compound & system & functional & remark & result \\
\hline
SiHCl2 adsorbate on Si-terminated NbSi2(10-12) bearing 5.2 I atoms nm⁻² & in-plane cell area 1.53 nm² & rev-vdW-DF2 & this method missed its lab check on clean surfaces & energy of formation from HCl(g), SiH4(g) and H2(g) -2.17 eV; coverage-induced change in adsorption energy from the clean surface (positive if weaker) 0.32 eV \\
Rh(CH2CHCH2)* on Al/Rh-terminated RhAl(110) precovered with 11.9 Al*/nm² & in-plane cell area 1.01 nm² & rev-vdW-DF2 & this method missed its lab check on clean surfaces & E_f [reference phases: Rh(s), CH4(g), H2(g)] 0.71 eV \\
interstitial C near the interface of SiO2 on the polar faces of 4H-SiC (model 3) & 0.6 Å into the amorphous SiO2 from interface 2, the C face, (000-1), of 4H-SiC against SiO2, bonded to 1 C + 1 O at charge +2, bonded to 1 C + 1 H + 2 Si at charge -2, Fermi level at the VBM of 4H-SiC, against graphite & r2SCAN & one site in one model; includes a wider rearrangement of the stack; the defect moves or rebonds away from this site; not checked against measurements & formation energy for a defect charge of -1 5.14 eV \\
CH2C(CH)O adsorbed on the Al/Cu-terminated (001) surface of η2-CuAl, indexed with b < c < a & - & r2SCAN+rVV10//rev-vdW-DF2 & the same calculation in rev-vdW-DF2 missed its lab check & energy of formation from CH4(g), H2O(g) and H2(g) 2.57 eV \\
C adatom on Al/Co-terminated CoAl(110) pre-dosed with Al at 14.3 nm⁻² & in-plane cell area 0.91 nm² & rev-vdW-DF2 & this method missed its lab check on clean surfaces; the surface itself rearranges & formation energy referenced to gas-phase CH4 and H2 1.52 eV; coverage-induced change in adsorption energy from the clean surface (positive if weaker) 0.05 eV \\
COOH adsorbed on Ru(10-15) precovered with 5.9 C2H5 per nm² & 1.35 nm² cell & optB88-vdW//rev-vdW-DF2 & the same calculation in rev-vdW-DF2 missed its lab check on clean surfaces; the layer rearranges into a higher form than its reference, and a lower one may exist; the layer has a lower arrangement that the search missed; the search may have missed a lower arrangement of the layer & energy of formation from H2O(g), CH4(g) and H2(g) 1.30 eV; coverage-induced change in adsorption energy from the clean surface (positive if weaker) 0.61 eV \\
OH adsorbed on Mo(321) precovered with 1.2 PhEt per nm² & 1.67 nm² cell, PhEt: ethylbenzene & rev-vdW-DF2 & this method missed its lab check on clean surfaces & formation energy referenced to gas-phase H2O and H2 -1.78 eV \\
Rh(100) with adsorbed CHCCHCHCC & - & rev-vdW-DF2 & this method missed its lab check & formation energy referenced to gas-phase CH4 and H2 5.33 eV \\
Mo((CH3)3CNH)((CH3)3CN)N adsorbed on Mo/N-terminated β-Mo2N(001) & - & optB88-vdW//rev-vdW-DF2 & the same calculation in rev-vdW-DF2 missed its lab check & formation energy relative to Mo(s), CH4(g), NH3(g) and H2(g) 2.54 eV \\
SiH2Cl adsorbed on Si-terminated tetragonal MoSi2(112) precovered with 5.6 I per nm² & 1.24 nm² cell & optB88-vdW//rev-vdW-DF2 & the same calculation in rev-vdW-DF2 missed its lab check on clean surfaces; the surface itself rearranges; the layer rearranges into a higher form than its reference, and a lower one may exist; an adsorbed state may be short-lived; the search may have missed a lower arrangement of the layer & energy of formation from SiH4(g), HCl(g) and H2(g) -0.73 eV; coverage-induced change in adsorption energy from the clean surface (positive if weaker) 1.00 eV \\
AlH on Al-terminated D0₂₃-ZrAl3(110) & - & optB88-vdW//rev-vdW-DF2 & the same calculation in rev-vdW-DF2 missed its lab check & formation energy relative to Al(s) and H2(g) -0.09 eV \\
a Si vacancy near the interface of SiO2 on Si(001) (model 3) & 2.1 Å into the Si from interface 1, at a site bonded to 4 Si, Fermi level at the VBM of Si, against Si & HSE06 & one site in one model; the defect moves or rebonds away from this site; its rebonding leaves an atom further out short of a bond; not checked against measurements & formation energy for a defect charge of -2 4.22 eV \\
interstitial O in non-crystalline In-Ga oxide of metal ratio In:Ga = 1:5 & at a site where it rests at charge 0 as a peroxide ion, with O bonded to Ga at 1.87 Å, Ga at 2.12 Å, and O bonded to Ga at 1.89 Å, Fermi level at the conduction band minimum, against ½O2 & r2SCAN & a learned potential made the glass; not checked against measurements, and a related check on crystals missed; a single hole may be bound too weakly; one site in one model; includes a lasting rearrangement of the glass & energy of formation for charge state -1 -0.30 eV \\
COOH(ad) on an Ir(111) slab preloaded with 1.9 C5H4Et groups per nm² & in-plane cell area 1.61 nm² & rev-vdW-DF2 & this method missed its lab check on clean surfaces & energy of formation from H2O(g), CH4(g) and H2(g) 1.06 eV \\
one Cl atom replacing one O atom in amorphous Ga-Zn oxide (Ga:Zn atomic ratio 1:5) & mean over sites, Fermi level at the conduction band minimum, against ½Cl2 and ½O2 & HISS & a learned potential made the glass; not checked against measurements & energy of formation for charge state +1 2.15 eV \\
H_i in a-In-Hf-Zn-O (In:Hf:Zn = 3:1:2) & mean over sites, E_F = E_c, versus ½H2 & HSE06 (relaxed in HSE06) & a learned potential made the glass; not checked against measurements & energy of formation for charge state +1 -0.45 eV; DFE in charge state -1 (hydride only in charge state -1) 0.66 eV \\
O vacancy near the interface of Hf0.5Zr0.5O2/SiO2 on the Si(001) substrate & 2.7 Å into the amorphous SiO2 from interface 2, the first interface of SiO2 with Hf0.5Zr0.5O2, at a site bonded to 2 Si, Fermi level at the VBM of Si, against O2 molecules & r2SCAN & one site in one model; not checked against measurements & formation energy for a defect charge of 0 5.42 eV \\
Al vacancy near the interface of a Si3N4 layer on the polar faces of Al0.25Ga0.75N & 3.2 Å into the Al0.25Ga0.75N from interface 1, the metal face, (0001), of Al0.25Ga0.75N against Si3N4, at a site bonded to 4 N, Fermi level at the VBM of Al0.25Ga0.75N, against fcc Al & HSE06 & one site in one model; the defect moves or rebonds away from this site; a hybrid's energy for a metal is a doubtful reference; not checked against measurements & formation energy for a defect charge of -1 10.77 eV; formation energy for a defect charge of -2 12.60 eV \\
Zn_Si near the a-SiO2/a-InGaZnO4 interface (model 2) & 0.9 Å into the amorphous SiO2 from interface 2, at a site bonded to 4 O, Fermi level at the VBM of amorphous InGaZnO4, against hcp Zn and Si & r2SCAN & one site in one model; includes a wider rearrangement of the stack; not converged with the cell's size; not checked against measurements & formation energy for a defect charge of -2 8.18 eV \\
Ni(cyclo[C(CHCH3)CHCHCHCH])(EtCp) adsorbed on Al-terminated NiAl(100) & - & r2SCAN+rVV10//rev-vdW-DF2 & the same calculation in rev-vdW-DF2 missed its lab check; a bond is so stretched that an adsorbate may be little more than its pieces & E_f [reference phases: Ni(s), CH4(g), H2(g)] 11.79 eV \\
SiH3 adsorbate on Si-terminated Mo3Si(110) bearing 14.8 F atoms nm⁻² & in-plane cell area 1.35 nm² & r2SCAN+rVV10//rev-vdW-DF2 & the same calculation in rev-vdW-DF2 missed its lab check on clean surfaces; the surface itself rearranges; the layer rearranges into a lower form than its reference; the layer has a lower arrangement that the search missed; may include a further rebuilding of the surface & formation energy referenced to gas-phase SiH4 and H2 -0.28 eV; coverage-induced change in adsorption energy from the clean surface (positive if weaker) 1.03 eV \\
SiH2CH3 adsorbed on Si-terminated CoSi2(111) precovered with 2.7 Me-amd per nm² & 1.49 nm² cell, Me-amd: N,N'-dimethylacetamidinate & RPBE//rev-vdW-DF2 & the same calculation in rev-vdW-DF2 missed its lab check on clean surfaces; an adsorbed state may be short-lived; the layer has a lower arrangement that the search missed & energy of formation from CH4(g), SiH4(g) and H2(g) 0.36 eV \\
CH3C(CH2)NCH adsorbed on the NiSi (010) facet terminated by nickel and silicon (b axis shortest, c axis longest) & - & RPBE//rev-vdW-DF2 & the same calculation in rev-vdW-DF2 missed its lab check & energy of formation from CH4(g), NH3(g) and H2(g) 4.88 eV \\
substitutional fluorine impurity (F_O) in amorphous In2O3 & O site with original O–In bond lengths of 2.12, 2.12, 2.18 and 2.25 Å, E_F at the CBM, referenced to ½F2 and ½O2 & HSE06 (relaxed in HSE06) & a learned potential made the glass; not checked against measurements; one site in one model & energy of formation for charge state +1 -1.44 eV \\